First-principles data

Formula & Symmetry & Case & Functional & Remark & Result \\
\hline
Au$_{3}$In & - & (001) thin film, about 10 Å thick & PBEsol & - & lattice parameter a 4.713 Å; unit-cell edge length b 5.925 Å; mean nearest-neighbour distance 2.811 Å; separation of the outermost nuclei along the surface normal 8.299 Å \\
YZnGa5 & P4/mmm & Sn substituting for Ga (11-fold site), 1 in 20 & r²SCAN & - & lattice parameter a 4.430 Å; c lattice constant 6.855 Å; average distance from the dopant site to its 11 nearest neighbors 3.051 Å; relative change in volume per atom 1.901 % \\
L12 NbRu$_{3}$ & - & Zn replacing Nb, 1 in 8 & r²SCAN & - & lattice parameter a 3.863 Å; average distance from the dopant site to its 12 nearest neighbors 2.683 Å; relative change in volume per atom -0.691 % \\
V$_{2}$GaC & P6$_{3}$/mmc & Fe replacing vanadium, 25% Fe & r²SCAN & - & lattice parameter a 2.919 Å; c lattice constant 12.51 Å; average distance from the dopant site to its 3 nearest neighbors 1.973 Å; relative change in volume per atom -2.090 % \\
GeBi2Te4 & R-3m & Pd substituting for Ge, 1 in 4 & r2SCAN+rVV10 & - & lattice parameter a 4.312 Å; c lattice constant 41.79 Å; average distance from the dopant site to its 6 nearest neighbors 2.859 Å; relative change in volume per atom -1.487 % \\
RuO2 & Pa-3 & Sb substituting for Ru, 1 in 8 & r²SCAN & - & lattice parameter a 4.872 Å; average distance from the dopant site to its 6 nearest neighbors 2.011 Å; relative change in volume per atom 2.130 % \\
ZrCu3 & P63/mmc & - & r²SCAN & - & lattice parameter a 5.649 Å; c lattice constant 4.189 Å; ρ$_{calc}$ 8.088 g/cm3; mean nearest-neighbour distance 2.582 Å; shortest nearest-neighbor distance 2.521 Å \\
chalcopyrite CuGaTe2 & I-42d & Al substituting for Cu, 1 in 8 & r²SCAN & - & lattice parameter a 6.108 Å; c lattice constant 12.07 Å; average distance from the dopant site to its 4 nearest neighbors 2.636 Å; relative change in volume per atom 2.964 % \\
TaMnCo$_{2}$ & Fm$\bar{3}$m & - & r²SCAN & - & lattice parameter a 5.949 Å; ρ$_{calc}$ 11.16 g/cm3; mean nearest-neighbour distance 2.576 Å; shortest nearest-neighbor distance 2.576 Å \\
Zr5C3Sn2 & C2/m & B substituting for C (site 2 of 2), 1 in 9 & r²SCAN & - & lattice parameter a 5.865 Å; unit-cell edge length b 3.387 Å; c lattice constant 17.46 Å; average distance from the dopant site to its 6 nearest neighbors 2.382 Å; relative change in volume per atom 0.895 % \\
Mg$_{2}$CdZn$_{2}$O$_{5}$ & I$\bar{4}$m2 & Sb replacing Cd, 1 in 5 & r²SCAN & - & lattice parameter a 3.300 Å; c lattice constant 23.33 Å; average distance from the dopant site to its 4 nearest neighbors 2.129 Å; relative change in volume per atom 0.746 % \\
MgGeP2 & I-42d & Pd substituting for Ge, 1 in 10 & r²SCAN & - & lattice parameter a 5.798 Å; c lattice constant 10.47 Å; average distance from the dopant site to its 4 nearest neighbors 2.320 Å; relative change in volume per atom -0.281 % \\
Ga$_{4}$AlN$_{2}$P$_{3}$ & Cm & - & r²SCAN & - & lattice parameter a 6.237 Å; unit-cell edge length b 3.602 Å; c lattice constant 14.87 Å; ρ$_{calc}$ 4.284 g/cm3; mean nearest-neighbour distance 2.107 Å; average distance d$_{avg}$ from P to the 4 nearest atoms 2.290 Å \\
RuRh$_{2}$Co$_{2}$Al$_{5}$ & Cm & - & r²SCAN & - & lattice parameter a 12.39 Å; unit-cell edge length b 4.129 Å; c lattice constant 5.065 Å \\
TiNbAl$_{2}$ & P4/mmm & - & r²SCAN & - & lattice parameter a 3.990 Å; c lattice constant 4.091 Å \\
Li$_{2}$CrO$_{2}$F & P$\bar{3}$m1 & - & r²SCAN & not the ground state & lattice parameter a 2.904 Å; c lattice constant 7.047 Å \\
Ba3CaSe4 & Cmmm & Sb substituting for Se (next to 5 Ba and 1 Ca), 1 in 16 & r²SCAN & - & lattice parameter a 9.258 Å; unit-cell edge length b 13.02 Å; c lattice constant 4.592 Å; average distance from the dopant site to its 6 nearest neighbors 3.365 Å; relative change in volume per atom 1.488 % \\
HfAuIn & P$\bar{6}$m2 & Ni replacing Au, 1 in 12 & r²SCAN & doubtful: the cells may differ in a second way, such as a distortion that only some of them made, so their differences needn't come from the stated change & lattice parameter a 4.638 Å; c lattice constant 3.203 Å; relative change in volume per atom -0.244 % \\
In$_{2}$Ga$_{2}$PSb$_{3}$ & R$\bar{3}$m & - & r²SCAN & - & lattice parameter a 4.007 Å; c lattice constant 41.49 Å \\
Ca2TaIr4Si3 & P-4m2 & - & r²SCAN & - & lattice parameter a 4.106 Å; c lattice constant 10.42 Å \\
Ta$_{7}$Mo & Cmmm & Hf replacing Ta (next to 8 Ta), 3.57% Hf & r²SCAN & - & lattice parameter a 6.613 Å; unit-cell edge length b 13.17 Å; c lattice constant 3.276 Å; average distance from the dopant site to its 8 nearest neighbors 2.903 Å; relative change in volume per atom 0.841 % \\
Cd$_{3}$Hg$_{5}$Se$_{8}$ & Pm & - & r²SCAN & - & lattice parameter a 7.548 Å; unit-cell edge length b 4.362 Å; c lattice constant 14.46 Å \\
Zr3B4 & Immm & - & r²SCAN & - & lattice parameter a 3.212 Å; unit-cell edge length b 3.553 Å; c lattice constant 14.89 Å; ρ$_{calc}$ 6.195 g/cm3; mean nearest-neighbour distance 2.149 Å; shortest nearest-neighbor distance 1.855 Å \\
Ag2W2O7 & P-1 & V substituting for W (5-fold site), 1 in 8 & r²SCAN & - & lattice parameter a 6.008 Å; unit-cell edge length b 7.054 Å; c lattice constant 7.492 Å; average distance from the dopant site to its 5 nearest neighbors 1.846 Å; relative change in volume per atom -1.839 % \\
Pb3Sn2Se4Te & R3m & - & HSE06 & - & lattice parameter a 4.364 Å; c lattice constant 53.89 Å; ρ$_{calc}$ 7.301 g/cm3; mean nearest-neighbour distance 3.019 Å; shortest nearest-neighbor distance 2.961 Å \\
CaIrP & I4$_{1}$md & - & r²SCAN & - & lattice parameter a 4.162 Å; c lattice constant 13.24 Å; ρ$_{calc}$ 7.624 g/cm3; mean nearest-neighbour distance 2.517 Å; shortest nearest-neighbor distance 2.277 Å \\
SrCuInS3 & Cmcm & N substituting for S (6-fold site), 1 in 18 & r²SCAN & - & lattice parameter a 3.853 Å; unit-cell edge length b 12.73 Å; c lattice constant 10.02 Å; average distance from the dopant site to its 2 nearest neighbors 2.094 Å; relative change in volume per atom -1.745 % \\
Na$_{2}$TiNi$_{2}$S$_{4}$ & P$\bar{1}$ & Pt replacing Ni, 1 in 6 & PBEsol & - & lattice parameter a 3.471 Å; unit-cell edge length b 6.881 Å; c lattice constant 6.944 Å; average distance from the dopant site to its 6 nearest neighbors 2.487 Å; relative change in volume per atom 2.220 % \\
Sc$_{3}$In$_{3}$Ga$_{2}$N$_{8}$ & C2/m & C replacing N (site 5 of 5), 1 in 24 & r²SCAN & - & lattice parameter a 9.968 Å; unit-cell edge length b 4.556 Å; c lattice constant 9.035 Å; average distance from the dopant site to its 6 nearest neighbors 2.274 Å; relative change in volume per atom 0.522 % \\
HfTi$_{3}$Al$_{2}$ & P$\bar{3}$m1 & Zr replacing Ti (14-fold site), 5.56% Zr & r²SCAN & - & lattice parameter a 4.612 Å; c lattice constant 5.684 Å; average distance from the dopant site to its 14 nearest neighbors 3.004 Å; relative change in volume per atom 1.010 % \\
AuNiBi$_{2}$ & P$\bar{3}$m1 & - & r²SCAN & - & lattice parameter a 4.359 Å; c lattice constant 5.456 Å \\
MgCdHgTe3 & P-4m2 & - & r²SCAN & - & lattice parameter a 4.636 Å; c lattice constant 19.45 Å \\